DFT results

Compound & Case & Method & Mean Bader charge of Ti [e] & Mean Bader charge of Zr [e] & Mean Bader charge of O [e] \\
\hline
Ti-substituted Pca2₁ ZrO2, 6.25% of cation sites & film constrained in plane to the (001) net of the polar phase, biaxially strained by 0%, own lowest-energy orientation, alloy modeled by one Zr30Ti2O64 SQS & r²SCAN+rVV10 & 2.35 & 2.69 & -1.33 \\